First-principles data

formula & symmetry & case & functional & remark & result \\
\hline
reaction Ir(acac)3* + O* → Ir(acac)2* + CH3C(O)2CHC(CH3)O* on Ir(111) & - & acac: acetylacetonate & rev-vdW-DF2 & this method missed its lab check; the path may rise further; the barrier may be far too high, as the path may not begin at the reactant's lowest pose; only an estimate, as no saddle converged & activation barrier from the separately adsorbed reactants 1.91 eV \\
C on an interstitial site at the (211) twin boundary in C11b-structured WSi₂ & - & A = 0.85 nm² per solute & r²SCAN & not checked against measurements & segregation energy from an interstitial site in bulk WSi2 (negative if bound) (most stable site) -2.89 eV \\
amorphous In-Ga-Zn-O (In:Ga:Zn = 4:1:1) & - & O atom (bonded to 3 In and 1 Ga; 3.82 Å from the defect) at interstitial H (charge -1; as a hydroxyl; nearest metals In at 2.3 Å, Zn at 2.4 Å, In at 2.6 Å, In at 2.7 Å and In at 3.4 Å) & r²SCAN & not checked against measurements; a learned potential made the glass; it may ionize in a larger cell; metals trap two of the electrons, and in HSE06 such forms are almost never as stable as charge +1; includes a lasting rearrangement of the glass; without the cell's charged background, about 0.2 eV higher per unit of positive charge; with the core hole its sign may differ & initial-state O 1s binding-energy shift (relative to its element's mean in the defect-free film) -0.30 eV; initial-state O 1s binding-energy shift (relative to the same atom without the defect) 0.16 eV \\
gaseous Zr(O)H2 & - & name: dihydridooxozirconium & ωB97M-V//ωB97X-D3(BJ) & - & change in the cation's energy on relaxing from the neutral's geometry (the cation is rearranged) -3.09 eV; change in the anion's energy on relaxing from the neutral's geometry -0.09 eV \\
β-silicon nitride & P6₃/m, hexagonal & Ag interstitial defect (Agᵢ) & G0W0 from r2SCAN + r2SCAN relaxation energies & a lower state may be missing; less sure for a partly filled d or f shell; a charge may not be stable; the host's gap may be too narrow; not converged with the cell's size; not checked against measurements & transition level above valence band (+1/0) 4.77 eV; transition level above valence band (0/-1) 4.95 eV \\
HCl on Ru(0001) & - & - & rev-vdW-DF2 & some starts fell apart, so it may be short-lived & shortest bond from adsorbate Cl to surface Ru 2.58 Å; Cl-H bond length within the adsorbate 1.31 Å \\
gas-phase dissociative ionization e⁻ + MoCpH → MoH + Cp⁺ + 2 e⁻ & - & - & CCSD(T)//ωB97X-D3(BJ) & not checked against measurements; some of this molecule's thresholds have a large triples correction; a ground state's spin is unsure & thermochemical threshold energy at 0 K 11.63 eV \\
Co_Ni substitutional defect at the (110) twin boundary in MnP-type NiSi & - & A = 0.68 nm² per solute & RPBE & not checked against measurements & segregation energy from a substitutional site in bulk NiSi (negative if bound) (most stable site) -0.02 eV \\
sapphire (alumina) & - & H on the O site (H_{O}), q = -1, off-site relaxation to a geometry resembling H_i + neighboring vacancy & HSE & - & distance from H to O (the 3rd to 4th nearest O among the neighbors of H and of its starting site) 2.17 Å; stretching force constant between H and O (the 3rd to 4th nearest O among the neighbors of H and of its starting site) 3.8 eV/Å²; distance from H to O (the 5th nearest O among the neighbors of H and of its starting site) 2.24 Å; stretching force constant between H and O (the 5th nearest O among the neighbors of H and of its starting site) 3.5 eV/Å²; distance from H to Al (the 3rd nearest Al among the neighbors of H and of its starting site) 2.54 Å; stretching force constant between H and Al (the 3rd nearest Al among the neighbors of H and of its starting site) -0.1 eV/Å² \\
thermal ALD of TiSi2 on Si-terminated C54-TiSi2(111) from Ti(CH3)2Cp2, then Si2Cl6, then H2 & - & doses: 10 Pa for 2 s then 100 Pa for 10 s then 100 Pa for 10 s, with 5 s purges & a mean-field microkinetic model on r2SCAN+rVV10//rev-vdW-DF2 (worse than guessing on published processes) & this model missed its lab check; the model has no sink for the precursor's carbon, so any that stays limits growth; saturation is unsure, as dense layers rebuild the surface; no growth of TiSi2, with solid C favoured; that may be false, as this functional puts deposition too far uphill & net Si growth per cycle (100 °C) 0.00 atoms/nm²; net Ti growth per cycle (100 °C) 0.00 atoms/nm² \\
isolated neutral Mn–As atom pair & - & in the lowest electronic state located & scalar-relativistic r2SCAN & - & energy of the next electron configuration found above the lowest (1.2 Å apart) 0.17 eV; energy of the next electron configuration found above the lowest (1.3 Å apart) 0.04 eV; energy of the next electron configuration found above the lowest (1.4 Å apart) 0.01 eV; energy of the next electron configuration found above the lowest (1.5 Å apart) 0.04 eV; energy of the next electron configuration found above the lowest (1.6 Å apart) 0.15 eV; energy of the next electron configuration found above the lowest (1.8 Å apart) 0.41 eV \\
wurtzite cadmium sulfide & - & F on the S site (F_{S}) & DD-RSH-CAM & this method missed its lab check & transition level above valence band (+1/-1) 2.64 eV; transition level below conduction band (+1/-1) 0.17 eV \\
Pca2_1 ZrO₂:(Gd,Ce) with 6.25% Gd and 3.12% Ce on the cation sublattice and 1.56% charge-compensating V_O on the O sublattice & - & stress-free, Zr₂₉Gd₂CeO₆₃ SQS supercell, one configuration & r2SCAN+rVV10 & - & effective coordination number of Gd 6.9; mean bond length of Gd 2.316 Å; effective coordination number of Zr 6.6; mean bond length of Zr 2.144 Å; effective coordination number of Ce 6.5; mean bond length of Ce 2.272 Å \\
a-In-Ga-O (cation ratio In:Ga = 3:1) & - & In atom (neighbours O at 2.11, 2.14, 2.14, 2.23 and 2.25 Å; nearest metal In at 2.96 Å; 3.76 Å from the defect) at an O vacancy (charge +2; the missing O was bonded to 4 In and 1 Ga; nearest metals Ga at 2.2 Å, In at 2.2 Å, In at 2.4 Å, In at 2.5 Å and In at 2.6 Å) & HSE06 on r2SCAN geometries & such values missed their lab check, which had only other elements; a learned potential made the glass; includes a lasting rearrangement of the glass; the sign means little, as η is near 1 & quadrupole coupling C_Q of ¹¹⁵In -215 MHz; field-gradient asymmetry η 0.94 \\
low quartz (silica) & - & As on the Si site paired with Al on the Si site (As_{Si}–Al_{Si}), charge +1, spin 1/2, about C1 symmetry, nucleus: O with 2 Si at 1.59 to 1.63 Å, 2.58 Å from the atom with the most spin & HSE & HSE06, which gave the structure, may spread the hole too far & net p spin on the atom (in its PAW sphere) 0.069 electrons \\
the gas-phase dissociative electron attachment e⁻ + ZnHBr → ZnH + Br⁻ & - & - & CCSD(T)//ωB97X-D3(BJ) & not checked against measurements & thermochemical threshold energy at 0 K 0.88 eV \\
a-Al₂O₃/a-InGa₃Zn₂O₈ interface with a nearby oxygen vacancy & - & 6.7 Å into the amorphous InGa3Zn2O8 from interface 2, total charge +1, reaction: H in the O vacancy → the vacancy + H on a nearby anion & r²SCAN & one path at one site in one model; an end point may not be fully relaxed; the path dips below its end; the products have a lower arrangement; not checked against measurements & reaction energy (final less initial state) -0.29 eV \\
amorphous InGaZnO4 of low density (5.24 g/cm³) & - & O atom (bonded to 2 In and 2 Zn; 3.13 Å from the defect) at an O vacancy holding one H (charge +1; as H on metal; the missing O was bonded to 1 In, 1 Ga and 1 Zn; nearest metals Ga at 1.5 Å, Zn at 2.4 Å, In at 3.3 Å, Zn at 3.4 Å and Zn at 3.4 Å) & r²SCAN & not checked against measurements; a learned potential made the glass; without the cell's charged background, about 0.2 eV higher per unit of positive charge; with the core hole its sign may differ & initial-state O 1s binding-energy shift (relative to its element's mean in the defect-free film) 0.45 eV; initial-state O 1s binding-energy shift (relative to the same atom without the defect) 0.11 eV \\
the gas-phase dissociative electron attachment e⁻ + IrH2F → IrH2⁻ + F & - & - & ωB97M-V//ωB97X-D3(BJ) & not checked against measurements; unsure, as CCSD(T) disagrees; a ground state's spin is unsure & thermochemical threshold energy at 0 K 3.33 eV \\
Pca2₁ ZrO₂ with 9.38% Ge on the cation sites & - & stress-free, Zr₂₉Ge₃O₆₄ SQS supercell, one configuration & GGA-PBEsol & - & mean static permittivity (at fixed strain) 30.7; static permittivity along the long axis a (at fixed strain) 21.6; static permittivity along b (at fixed strain) 33.7; static permittivity along the polar axis c (at fixed strain) 36.9 \\
isolated neutral Ti–Ge atom pair & - & for the lowest state found, signed by the polarity of the germanium end & scalar-relativistic r2SCAN & - & dipole moment (2 Å apart) -3.14 D; dipole moment (2.2 Å apart) -3.09 D \\
SnNbS₂ & P6₃/mmc, hexagonal & after r2SCAN structural relaxation & GGA-PBEsol & - & ballistic conductance per area (across the (0001) plane) 0.101 ×10¹⁵ S/m²; ballistic conductance per area (across the (10-10) plane) 0.349 ×10¹⁵ S/m²; ballistic conductance per area (across the (11-20) plane) 0.330 ×10¹⁵ S/m²; ballistic conductance per area (across the (10-11) plane) 0.349 ×10¹⁵ S/m² \\
gaseous AsCl3 & - & name: arsenic trichloride & ωB97M-V//ωB97X-D3(BJ) & - & Cl 3p share of the orbital emptied by vertical ionization 63 %; As 4p share of the orbital emptied by vertical ionization 20 %; As 4s share of the orbital emptied by vertical ionization 15 %; root-mean-square radius of the orbital emptied by vertical ionization 2.0 Å \\
splitting of chemisorbed SiI₃N(CH₃)₂ into adsorbed SiI₂N(CH₃)₂ and an iodine adatom on Si-terminated Mo₃Si(110) & - & - & harmonic transition-state theory on r2SCAN+rVV10//rev-vdW-DF2 & the same calculation in rev-vdW-DF2 missed its lab check on barriers; DFT didn't follow the whole path & log10 of the backward rate constant in s⁻¹ (300 °C, per site at unit coverages) -4.4; log10 of the reaction probability per collision from the gas (300 °C) 0.0 \\